Simulation summary

crystal & space group & case & method & remark & theoretical E$_g$ (direct) [eV] & observed \\
\hline
2H-WTe$_2$ & #194 & - & GW (G0W0 from HSE06) & - & 1.403 & - \\
LiSrRhF6 & P312 & - & DFT-HSE06 & - & 4.745 & - \\
Na$_2$CdZn$_3$AlGaS$_8$ & #1 & - & DFT-HSE06 & - & 3.528 & - \\
InB$_3$N$_4$ & #215 & +2% biaxial strain in the (111) plane & LDA (VWN) & - & 3.188 & - \\
greenockite (CdS) & - & - & WC & - & 0.999 & band gap = 2.53 eV (hexagonal) \\
SrCd$_2$Br$_5$Cl & #8 & - & B1WC & - & 4.264 & - \\
CdHgZnS3 & P3m1 & - & DFT-HSE06 & - & 1.547 & - \\
Li$_2$BiIO$_6$ & #225 & - & DFT-HSE06 & doubtful: two programs disagree under PBEsol & 3.704 & - \\
Na$_2$WO$_4$ & #121 & - & v2-sregTM & - & 4.840 & - \\
LaC$_3$O$_6$H$_3$ & #160 & - & TM & - & 4.367 & - \\
Ba$_4$BiTaO$_8$ & #65 & - & evGW0@PBEsol & - & 3.367 & - \\
MgCd2HgTe4 & P-42m & at 3 GPa & HISS & - & 1.990 & - \\